Simulation summary

HSE06 hybrid DFT run on rock-salt lead selenide (Fm-3m, no. 225) finished: assured density-of-states mass of the holes in HSE06 = 0.16 mₑ
HSE06 hybrid DFT run on alpha-PbO (P4/nmm) finished: assured density-of-states mass of the holes in HSE06 = 3.31 mₑ